Calculated properties

[r²SCAN] YIn2Al (P4/mmm) (remark: metallic, and in good metals electrons carry most of the heat): κ_el at 300 K from the Wiedemann–Franz relation = 57 W m⁻¹ K⁻¹, Pugh's ductility index (B/G) = 1.75, longitudinal speed of sound = 4.27 km/s, transverse sound velocity = 2.43 km/s, average sound velocity = 2.71 km/s, Θ_D = 284 K, glass limit of κ_lat = 0.63 W m⁻¹ K⁻¹
[r²SCAN] SrPdGa3 (I4mm) (remark: metallic, and in good metals electrons carry most of the heat): κ_el at 300 K from the Wiedemann–Franz relation = 44 W m⁻¹ K⁻¹, Pugh's ductility index (B/G) = 2.24, longitudinal speed of sound = 4.17 km/s, transverse sound velocity = 2.20 km/s, average sound velocity = 2.46 km/s, Θ_D = 268 K, glass limit of κ_lat = 0.64 W m⁻¹ K⁻¹
[r²SCAN] KHg2 (Imma) (remark: metallic, and in good metals electrons carry most of the heat): κ_el at 300 K from the Wiedemann–Franz relation = 13 W m⁻¹ K⁻¹, Pugh's ductility index (B/G) = 2.70, longitudinal speed of sound = 1.77 km/s, transverse sound velocity = 0.88 km/s, average sound velocity = 0.99 km/s, Θ_D = 93 K, glass limit of κ_lat = 0.20 W m⁻¹ K⁻¹
[r²SCAN] YCuIn2 (I4/mmm) (remark: metallic, and in good metals electrons carry most of the heat): κ_el at 300 K from the Wiedemann–Franz relation = 46 W m⁻¹ K⁻¹, Pugh's ductility index (B/G) = 1.63, longitudinal speed of sound = 4.19 km/s, transverse sound velocity = 2.43 km/s, average sound velocity = 2.70 km/s, Θ_D = 289 K, glass limit of κ_lat = 0.65 W m⁻¹ K⁻¹
[r²SCAN] PdRhO2 delafossite (remark: metallic, and in good metals electrons carry most of the heat): κ_el at 300 K from the Wiedemann–Franz relation = 54 W m⁻¹ K⁻¹, Pugh's ductility index (B/G) = 3.33, longitudinal speed of sound = 5.77 km/s, transverse sound velocity = 2.67 km/s, average sound velocity = 3.01 km/s, Θ_D = 391 K, glass limit of κ_lat = 1.2 W m⁻¹ K⁻¹
[r²SCAN] YSc6S8 (Fm-3m) (remark: metallic, and in good metals electrons carry most of the heat): κ_el at 300 K from the Wiedemann–Franz relation = 22 W m⁻¹ K⁻¹, Pugh's ductility index (B/G) = 1.45, longitudinal speed of sound = 6.96 km/s, transverse sound velocity = 4.17 km/s, average sound velocity = 4.61 km/s, Θ_D = 514 K, glass limit of κ_lat = 1.2 W m⁻¹ K⁻¹
[r²SCAN] Hf2ZnN (R-3m) (remark: metallic, and in good metals electrons carry most of the heat): κ_el at 300 K from the Wiedemann–Franz relation = 29 W m⁻¹ K⁻¹, Pugh's ductility index (B/G) = 1.63, longitudinal speed of sound = 4.88 km/s, transverse sound velocity = 2.84 km/s, average sound velocity = 3.15 km/s, Θ_D = 377 K, glass limit of κ_lat = 0.95 W m⁻¹ K⁻¹
[r²SCAN] LuFe2B2 (I4/mmm) (remark: metallic, and in good metals electrons carry most of the heat): electronic thermal conductivity at 300 K from the Wiedemann–Franz law (PBEsol) = 24 W m⁻¹ K⁻¹, Pugh's ductility index (B/G) = 1.93, longitudinal speed of sound = 5.94 km/s, transverse sound velocity = 3.29 km/s, average sound velocity = 3.66 km/s, Θ_D = 490 K, glass limit of κ_lat = 1.4 W m⁻¹ K⁻¹
[r²SCAN] L12 FeNi3 (Pm-3m) (remark: metallic, and in good metals electrons carry most of the heat): electronic thermal conductivity at 300 K from the Wiedemann–Franz law (PBEsol) = 370 W m⁻¹ K⁻¹, Pugh's ductility index (B/G) = 2.00, longitudinal speed of sound = 6.28 km/s, transverse sound velocity = 3.44 km/s, average sound velocity = 3.84 km/s, Θ_D = 516 K, glass limit of κ_lat = 1.5 W m⁻¹ K⁻¹ [expt.: FeNi3 (phase not stated): Debye temperature 400 K (calorimetric, approximate value, specific heat)]
[r²SCAN] PtB (P-3m1) (remark: metallic, and in good metals electrons carry most of the heat): κ_el at 300 K from the Wiedemann–Franz relation = 63 W m⁻¹ K⁻¹, Pugh's ductility index (B/G) = 3.12, longitudinal speed of sound = 4.54 km/s, transverse sound velocity = 2.15 km/s, average sound velocity = 2.42 km/s, Θ_D = 318 K, glass limit of κ_lat = 0.96 W m⁻¹ K⁻¹
[r²SCAN] Zr2PdAl3 (R-3m) (remark: metallic, and in good metals electrons carry most of the heat): κ_el at 300 K from the Wiedemann–Franz relation = 19 W m⁻¹ K⁻¹, Pugh's ductility index (B/G) = 1.60, longitudinal speed of sound = 6.42 km/s, transverse sound velocity = 3.75 km/s, average sound velocity = 4.16 km/s, Θ_D = 478 K, glass limit of κ_lat = 1.2 W m⁻¹ K⁻¹
[r²SCAN] ZrTiSi2 (Pmn21) (remark: metallic, and in good metals electrons carry most of the heat): κ_el at 300 K from the Wiedemann–Franz relation = 33 W m⁻¹ K⁻¹, Pugh's ductility index (B/G) = 1.49, longitudinal speed of sound = 7.56 km/s, transverse sound velocity = 4.50 km/s, average sound velocity = 4.98 km/s, Θ_D = 586 K, glass limit of κ_lat = 1.4 W m⁻¹ K⁻¹